First-principles data

compound  symmetry  functional  result  experiment
LiY₃Br₂  P3̄m1  DFT-r2SCAN  volumetric mass density 4.48 g/cm^3; energy above the convex hull of competing phases 70 meV atom⁻¹; cohesive energy 3.77 eV/atom; density of states at the Fermi energy 0.39 per eV per atom  -
CaSi2B2O8  P21/c  DFT-r2SCAN  volumetric mass density 2.98 g/cm^3; cohesive energy 6.56 eV/atom  CaSi2B2O8 (danburite, Pnma): density = 3 g/cm³ (298 K, specific gravity)